[LDA] an antiparallel bilayer of PtS2 sliding from AbC AcB to AbC BaC stacking, at +2% biaxial strain, sites lettered from the bottom, anions in capitals (remark: the same calculation in r2SCAN+rVV10 missed its lab check): width of a shear stacking boundary according to the Frenkel-Kontorova model = 2.82 nm
[r²SCAN+rVV10 with HSE06 band edges] 2H-MoS2 (P63/mmc, No. 194), Gd-for-Mo substitution (remark: this method missed its lab check): maximum stable charge state, q_max = 0.00 e
[r²SCAN-D4//ωB97X-D3(BJ)] gaseous MoF2⁻, sextet, anion of: molybdenum difluoride (remark: the doublet is spin-contaminated, so the true gap may differ much; a ground state's spin is unsure): electronic energy of the S = 1/2 state with respect to the S = 5/2 state = 0.77 eV
[r²SCAN] an O vacancy with added N near the interface of amorphous Al2O3 on amorphous InGaZnO4, 2.5 Å into the amorphous InGaZnO4 from interface 2 (remark: one site in one model; a nearby site is lower; a lower state of another sort isn't counted; a lower structure may be missing; includes a wider rearrangement of the stack; not checked against measurements): ΔE_pass relative to N2 molecules, EF at mid-gap of a-InGaZnO4 (negative = exothermic) = 0.80 eV, reaction energy of passivation by NH3 with release of 3/2 H2, Fermi level at midgap of amorphous InGaZnO4 (negative = exothermic) = 1.79 eV